First-principles data

Formula  Symmetry  Method  Remark  Electron band mass [mₑ]
strontium calcium zirconium nitride Sr₂CaZr₃N₆  C2/m  PBEsol  doubtful: the gap is so narrow that the bands may be inverted  0.22
rubidium potassium gold phosphide RbK₄AuP₂  R3̄m  MS1  -  0.30
CdMg4SSe4  Imm2  r²SCAN  -  0.22
As₄BeGe₂Mg  I4̄  PBEsol  -  0.19
Cs₃IO  Pm3̄m  r²SCAN  -  0.34
AsRb₃Se₄  I4̄3m  BEEF-vdW  -  0.94
Ge₂Pb₃S₃Se₂  R3m  OFR2  -  0.19
ordered Mg₀.₅Hg₀.₅S  R3̄m  GLLB-SC  -  0.32